Calculated properties

We ran r²SCAN+rVV10 on a top Fe atom (originally bonded to 5 O) carrying 1 hfac (the surface has 1 H on its O atoms) on bare α-Fe2O3(01-12) (1.35 nm² cell) and found that its QTAIM charge of the Fe atom is 1.85 e, its Σq_Bader over the ligands is -0.78 e, its outward displacement of the Fe atom is 0.15 Å, its minimum bond length of the Fe atom to the surface is 1.85 Å and its remaining surface coordination of the Fe atom, ligands excluded is 5.
When an iron substitutional on zinc (Fe<sub>Zn</sub>) in zinc-blende ZnS (#216) is calculated with r2SCAN, the Q<sub>Bader</sub>(Fe), q = +1 is 1.29 e, the Q<sub>Bader</sub>(Fe), q = 0 is 1.09 e and the Q<sub>Bader</sub>(Fe), q = -1 is 0.74 e.
We ran r²SCAN+rVV10 on the iron interstitial (Fe<sub>i</sub>) in ordered Ga<sub>0.5</sub>Al<sub>0.5</sub>Sb (#115) (chemically ordered alloy) and found that its Q<sub>Bader</sub>(Fe), q = +1 is 0.38 e and its Q<sub>Bader</sub>(Fe), q = 0 is 0.13 e.